crystal, symmetry, method, result
BiTe2O5Cl, P4/mmm, r2SCAN, electronic permittivity 7.08
TlNaRb2F6, "Fm-3m, cubic", r2SCAN, "electronic permittivity 2.19; lowest optical vibration at Γ -33 cm⁻¹; highest vibration at Γ, with the longitudinal shift 491 cm⁻¹"
Pb2C2O4Cl2, "C2/m, monoclinic", r2SCAN, "electronic permittivity 4.23; lowest optical vibration 34 cm⁻¹; highest vibration at Γ, with the longitudinal shift 1731 cm⁻¹"
delafossite LaCuO2, R-3m, HSE06, electronic permittivity 4.00; lowest optical vibration 116 cm⁻¹; top vibration frequency 697 cm⁻¹
CsYZnSe3, Cmcm, r2SCAN, electronic permittivity 5.04
NaTh2N3, Immm, r2SCAN, electronic permittivity 6.90
LiNaO, "P6_3/mmc, hexagonal", r2SCAN, "electronic permittivity 2.77; lowest optical vibration at Γ 167 cm⁻¹; highest vibration at Γ, with the longitudinal shift 706 cm⁻¹; lowest polar vibration 186 cm⁻¹; static birefringence 1.51"
BaTiF6, R-3m, r2SCAN, "electronic permittivity 2.53; lowest optical vibration at Γ -38 cm⁻¹; highest vibration at Γ, with the longitudinal shift 686 cm⁻¹"
PtK2As2S6, "P-3, trigonal", r2SCAN, "electronic permittivity 6.72; lowest optical vibration 74 cm⁻¹; highest vibration at Γ, with the longitudinal shift 396 cm⁻¹; frequency of K in step with its own copies 109 cm⁻¹"
Mo3Rb2O10, "C2/c, monoclinic", r2SCAN, "electronic permittivity 3.05; lowest optical vibration at Γ 37 cm⁻¹; highest vibration at Γ, with the longitudinal shift 986 cm⁻¹"
UNa2Te2O10, "C2/m, monoclinic", r2SCAN, "electronic permittivity 3.55; lowest optical vibration 69 cm⁻¹; highest vibration at Γ, with the longitudinal shift 896 cm⁻¹; frequency of Na in step with its own copies 167 cm⁻¹"
Ta2InTbO8, "P2, monoclinic", r2SCAN, "electronic permittivity 4.40; lowest optical vibration at Γ 79 cm⁻¹; highest vibration at Γ, with the longitudinal shift 823 cm⁻¹; mean frequency of the polar vibrations 145 cm⁻¹"
KCN2H, Cm, r2SCAN, "electronic permittivity 2.30; lowest optical vibration at Γ 88 cm⁻¹; highest vibration at Γ, with the longitudinal shift 3366 cm⁻¹; mean frequency of the polar vibrations 108 cm⁻¹"
La3CuSnS7, P63, r2SCAN, "electronic permittivity 6.79; lowest optical vibration 46 cm⁻¹; highest vibration at Γ, with the longitudinal shift 395 cm⁻¹; largest principal refractive index 2.62; mean Born charge of Sn 3.24 e"
InNaCs2F6, "Fm-3m, cubic", HSE06, "electronic permittivity 2.18; lowest optical vibration at Γ 71 cm⁻¹; highest vibration at Γ, with the longitudinal shift 477 cm⁻¹"
KSCN, "Ima2, orthorhombic", r2SCAN, "electronic permittivity 2.65; lowest optical vibration at Γ 52 cm⁻¹; highest vibration at Γ, with the longitudinal shift 2119 cm⁻¹; mean frequency of the polar vibrations 76 cm⁻¹"
half-Heusler ZnLiP, -, r2SCAN, electronic permittivity 8.74
Al2BeS4, "I-42m, tetragonal", r2SCAN, "electronic permittivity 4.66; lowest optical vibration at Γ 163 cm⁻¹; highest vibration at Γ, with the longitudinal shift 586 cm⁻¹; mean frequency of the polar vibrations 301 cm⁻¹"
GaLi3F6, "R3, rhombohedral", PBEsol, "electronic permittivity 2.17; lowest optical vibration at Γ 150 cm⁻¹; highest vibration at Γ, with the longitudinal shift 609 cm⁻¹; mean frequency of the polar vibrations 243 cm⁻¹"
TaRb3O4, "Pnma, orthorhombic", r2SCAN, electronic permittivity 2.61
Re2TlCsO8, "R-3, rhombohedral", r2SCAN, electronic permittivity 2.96
ScNa2IO6, "R-3, rhombohedral", r2SCAN, "electronic permittivity 3.62; lowest optical vibration at Γ 73 cm⁻¹; highest vibration at Γ, with the longitudinal shift 840 cm⁻¹; mean frequency of the polar vibrations 134 cm⁻¹"
NdTiO2N, Pnma, r2SCAN, "electronic permittivity 8.51; lowest optical vibration -273 cm⁻¹; highest vibration at Γ, with the longitudinal shift 799 cm⁻¹; largest principal refractive index 3.30; largest principal Born charge of Ti 9.81 e"
TcVO6, "P1, triclinic", r2SCAN, "electronic permittivity 5.98; lowest optical vibration 92 cm⁻¹; highest vibration at Γ, with the longitudinal shift 1006 cm⁻¹; largest principal refractive index 2.81; largest principal Born charge of V 8.61 e"